bilayer of GaSe-type Ga2SeTe (Se-Ga-Ga-Te from the bottom) on ZrSe2 in AbC BccB stacking, sites labeled bottom to top, uppercase for anions and lowercase for cations, strained to the same lattice parameter by optB86b-vdW (remark: not checked against measurements; rough, as the gap is nearly or fully closed) → Δφ (electrostatic potential in vacuum, above minus below) 387.6 mV, rigid-layer shear mode frequency 10.8 cm⁻¹, wavenumber of the rigid-layer breathing mode 27.1 cm⁻¹
SnSSe/PtSe<sub>2</sub> heterobilayer (SnSSe on top, ordered S-Sn-Se from the bottom) at the midpoint between the AbC AcB and AbC BaC stackings, sites labeled bottom to top, uppercase for anions and lowercase for cations, strained to the same lattice parameter by HSE06-D3(BJ) on r2SCAN+rVV10 geometries (remark: not checked against measurements) → Δφ (electrostatic potential in vacuum, above minus below) 354.4 mV
AbC/CbA-stacked ZrSSe over SnSe<sub>2</sub> (S, Zr and Se planes from the bottom up), sites labeled bottom to top, uppercase for anions and lowercase for cations, strained to the same lattice parameter by HSE06-D3(BJ) on r2SCAN+rVV10 geometries (remark: not checked against measurements) → Δφ (electrostatic potential in vacuum, above minus below) -118.1 mV
a parallel bilayer of WSi2N4 in AbBcBbA BcCaCcB stacking, at -2% biaxial strain, sites lettered from the bottom, anions in capitals by HSE06-D3(BJ) on r2SCAN+rVV10 geometries (remark: not checked against measurements) → Δφ (electrostatic potential in vacuum, above minus below) 102.4 mV
PtSSe/ZrS<sub>2</sub> van der Waals bilayer in AbC BcA stacking, upper PtSSe layer with Se facing ZrS<sub>2</sub>, S facing vacuum and Pt in between, sites labeled bottom to top, uppercase for anions and lowercase for cations, strained to the same lattice parameter by rev-vdW-DF2 (remark: not checked against measurements) → Δφ (electrostatic potential in vacuum, above minus below) -609.1 mV, rigid-layer shear mode frequency 13.5 cm⁻¹, wavenumber of the rigid-layer breathing mode 33.2 cm⁻¹
bilayer of GaSe-type GaInS2 (S-In-Ga-S from the bottom) on SnSe2 midway between AbC AbbA and AbC BccB stacking, sites labeled bottom to top, uppercase for anions and lowercase for cations, strained to the same lattice parameter by rev-vdW-DF2 (remark: not checked against measurements) → Δφ (electrostatic potential in vacuum, above minus below) 265.3 mV
antiparallel bilayer of GaSe-type AlSe on PtSe2 midway between AbC AccA and AbC BaaB stacking, sites labeled bottom to top, uppercase for anions and lowercase for cations, strained to the same lattice parameter by HSE06-D3(BJ) on r2SCAN+rVV10 geometries (remark: not checked against measurements) → Δφ (electrostatic potential in vacuum, above minus below) 132.8 mV